HSEsol gives Ni$_4$VHf$_3$ (P4/mmm) a magnetic moment of 0.44 μB/atom.
rVV10 gives C2CuN2Se2 (C2/m) (at 2 GPa) (remark: doubtful) a magnetic moment of 0.00 μB/atom.
DFT-HSE06 gives HfMgN$_2$ (P3m1) (-1% biaxial strain in the (11-20) plane) a volume of 12.2 Å³/atom.
DFT-PBEsol predicts that NiPdCoFe (P2/m) (-0.5% biaxial strain in the (001) plane) has a density of states within about 0.2 eV of the Fermi level of 0.904 states/eV per atom, a mean Fermi velocity of 3.249 10⁵ m/s, a spin polarisation near the Fermi level of -67.05 %, a largest spin moment on one atom of 2.789 μB, an energy relative to the unstrained cell of 0.971 meV/atom and a mean in-plane stress, positive in tension of -2.373 GPa.
DFT-PBEsol gives Ga$_{12}$Ti (Im-3) a density of states within about 0.4 eV of the Fermi level of 0.474 states/eV per atom.
LDA (VWN) gives Ni$_7$FeB$_4$ (Cmm2) (+4.5% shear strain between [001] and [010]) a density of states within about 0.4 eV of the Fermi level of 0.713 states/eV per atom, a spin polarisation near the Fermi level of -9.26 % and a largest spin moment on one atom of 1.406 μB.
HLE16 gives Hg3Zn4Te7 (R3m) (R3m order with 43% unlike pairs) an electron effective mass of 0.08 m_e.
DFT-PBEsol predicts that CdCN$_2$ (R-3m) (-0.8% biaxial strain in the (0001) plane) (remark: doubtful) has a hole mass (harmonic mean over directions) of 0.812 m_e.